DFT results

Q: What does PET-MAD-S 1.6 (machine-learned potential) give for Ga5P2AsSb2 in No. 160?
A: The formation energy is -0.33 eV per atom.

Task: estimate the DFT-PBEsol result for Ge2Si5C in P3m1.
Answer: atomic volume 18.0 Å^3/atom

Task: estimate the DFT (LDA) result for TaMoCo5Rh in No. 123 (remark: doubtful: it includes the strain energy of another functional's geometry).
Answer: formation energy -0.25 eV per atom

Q: What does DFT-HSE06 give for NaH2PO4 in No. 43?
A: The calculated E_g^dir is 7.490 eV.